Simulation summary

LaPd<sub>2</sub>Sb<sub>2</sub> [I4/mmm, No. 139] was studied in r2SCAN, where its formation energy equals -0.92 eV/atom.